Calculated properties

LMBJ gives Li2MgMnF6 (R3) a maximum local spin moment of 4.706 μ_B.
HSE06 predicts that Ba₂YInAg₂S₂Se₄ (C2/m, no. 12) has a theoretical band gap E_g of 1.40 eV.
r²SCAN predicts that a (110) slab of AuAgIn (I4mm, no. 107) (12.6 Å thin film) has an electronic density of states near the Fermi level (within about 0.2 eV) of 0.312 states/eV per atom.
HISS gives a (100) slab of Zr₃Ga₅ (Cmcm, no. 63) (8.8 Å thin film) an electronic density of states near the Fermi level (within about 0.2 eV) of 0.371 states/eV per atom.